First-principles data

GdBi15Te16Se16 (P1, no. 1) / r²SCAN+rVV10 / ρ 7.24 g/cm^3 / energy relative to competing phases 54 meV atom⁻¹ / atomisation energy per atom 2.98 eV/atom
LiCuZnTe2 (Cm), no spin / HSE06 hybrid DFT / mean atomic volume 24.8 Å^3/atom
CsScIr5Ge2 (P4/mmm, no. 123) / r2SCAN meta-GGA / enthalpy of formation -0.32 eV/atom
ScSi (Cmcm) / r2SCAN meta-GGA (remark: another defect is cheaper) / lowest energy change on exchanging the positions of two dissimilar atoms 4.66 eV
Zr6Mo12O47Se (Cm) / r²SCAN+rVV10 / ρ 4.07 g/cm^3 / energy relative to competing phases 47 meV atom⁻¹ / atomisation energy per atom 6.20 eV/atom
V3W13SnAs (P4mm, no. 99) / r2SCAN meta-GGA / mean atomic volume 15.6 Å^3/atom
Mn16TeSe15 (I-43m, no. 217) / HSE06 hybrid DFT / ρ 4.34 g/cm^3 / energy relative to competing phases 5 meV atom⁻¹
MgFe5O9 (P21/c, no. 14) / r²SCAN+U / bulk modulus B 194 GPa
NaTi2SnB3 (P-3m1, no. 164) / r2SCAN meta-GGA / shear modulus 49 GPa / Young's modulus E 128 GPa
CsIn4Sb5 (Pm, no. 6) / r²SCAN+rVV10 / bulk modulus B 31 GPa
NiSiO3 (P21/c, no. 14) / r2SCAN meta-GGA / enthalpy of formation -2.26 eV/atom
Ge2Si (Imma, no. 74) / G₀W₀@r²SCAN (with r²SCAN's spin-orbit coupling added) / calculated G0W0+SOC direct band gap 1.04 eV / calculated difference between the direct and fundamental band gaps (G0W0+SOC) 0.00 eV